Simulation summary

crystal  space group  system  method  remark  result
mercury zinc sulfide Hg2ZnS3  Cmc2_1, orthorhombic  Hg self-interstitial, under the most favorable growth conditions for the defect  r2SCAN with HSE06 band edges  further charges may be stable  defect formation energy with E_F halfway between the VBM and CBM 0.71 eV
Mn3PtO8  R-3m  -  r2SCAN + SOC  -  magneto-crystalline anisotropy energy density K_MCA 0.14 MJ/m³; E_MCA 0.037 meV per magnetic atom
C34H20F4O2  P-1, triclinic  -  r2SCAN+rVV10 shifted to the HSE06 gap  -  direct-transition absorption coefficient α(589 nm) 20 per μm
wurtzite ZnO  P63mc  C on Zn's site, in the growth that favours it most  r2SCAN with HSE06 band edges  further charges may be stable  defect formation energy with E_F halfway between the VBM and CBM 1.43 eV